DFT results

Task: estimate the derived from HSE06, and from the study of a defect (r2SCAN, against HSE06's band edges) result for a substitutional Co impurity at the Fe site in FePS [P2_1/c, No. 14].
Answer: formation energy of the ionised donor at the conduction-band bottom 0.65 eV